Computed values

According to r²SCAN, Ti2VIr2CuAl2 (P-4m2) has an interband imaginary permittivity ε″ at 0.5 eV of 21, an interband imaginary permittivity ε″ at 0.75 eV of 19, an interband imaginary permittivity ε″ at 1 eV of 17, an interband imaginary permittivity ε″ at 1.25 eV of 19, an interband imaginary permittivity ε″ at 1.5 eV of 20 and an interband imaginary permittivity ε″ at 2 eV of 21. At the r²SCAN level, CrSb2F (I4/mmm) shows an interband imaginary permittivity ε″ at 3 eV of 15 and an interband imaginary permittivity ε″ at 5 eV of 5.9. According to r²SCAN, BaMgPt2Ga2 (P-3m1) has an interband imaginary permittivity ε″ at 0.5 eV of 42, an interband imaginary permittivity ε″ at 0.75 eV of 20, an interband imaginary permittivity ε″ at 1 eV of 20, an interband imaginary permittivity ε″ at 1.25 eV of 15, an interband imaginary permittivity ε″ at 1.5 eV of 15 and an interband imaginary permittivity ε″ at 2 eV of 11. According to r2SCAN+rVV10, tin antimonide (Cmcm) has an interband imaginary permittivity ε″ at 3 eV of 16 and an interband imaginary permittivity ε″ at 5 eV of 6.6. At the r²SCAN level, ScPtZn11 (C2/m) shows an interband imaginary permittivity ε″ at 3 eV of 21 and an interband imaginary permittivity ε″ at 5 eV of 5.3. At the r²SCAN level, U2Ru2Sn (P4/mbm) shows an interband imaginary permittivity ε″ at 3 eV of 21 and an interband imaginary permittivity ε″ at 5 eV of 13. At the r²SCAN level, Hf6WBi2 (P-62m) shows an interband imaginary permittivity ε″ at 3 eV of 16 and an interband imaginary permittivity ε″ at 5 eV of 13. At the r²SCAN level, BaYPd10 (Pmmm) shows an interband imaginary permittivity ε″ at 3 eV of 11 and an interband imaginary permittivity ε″ at 5 eV of 5.7.